compound & symmetry & functional & remark & top zone-centre optical mode [cm^-1] \\
\hline
hexagonal V$_{3}$N & P6$_{3}$22, no. 182 & HSE06 hybrid DFT & without LO-TO splitting & 702 \\